| crystal | symmetry | system | functional | remark | result |
|---|---|---|---|---|---|
| LiRhF6 | R-3 | iridium atom occupying a rhodium lattice site, 1 in 4 | DFT (PBEsol) | doubtful: a missing or small moment may come from starting with too little spin, or none | DOS near EF (about ±0.4 eV) 0.902 states/eV per atom; total spin magnetic moment of the cell 0.000 Bohr magnetons; maximum local spin moment 0.000 Bohr magnetons |
| Zr2TiPdSi4 | Pm | germanium atom occupying a silicon lattice site (next to 2 Pd, 5 Si, 2 Ti and 3 Zr), 12.5% Ge | AM05 | - | DOS near EF (about ±0.4 eV) 0.454 states/eV per atom |
| PdTe2 (palladium ditelluride) | C2/m | - | LAK | - | DOS near EF (about ±0.4 eV) 0.440 states/eV per atom |
| Si3CGe2 | Cm | boron atom occupying a carbon lattice site (site 2 of 2), 25% B | DFT (r2SCAN) | - | DOS near EF (about ±0.4 eV) 0.097 states/eV per atom |